Simulation summary

| Crystal | Space group | System | Theory | Result |
|---|---|---|---|---|
| In2SnSTe2 | P3m1 | on the lattice of In2GeSTe2 | GGA-PBEsol | minimum optical phonon frequency ω$_{min}$ at the Γ point (imaginary modes negative) 68.19 cm⁻¹ |
| CuNb2Sb3 | P-4m2 | +1.5% uniaxial strain along [001], other dimensions held | PBEsol+DMFT | maximum PM-phase persistent d-shell moment 0.193 μB; largest instantaneous d-shell magnetic moment 1.770 μB; mass enhancement m*/m 1.138 |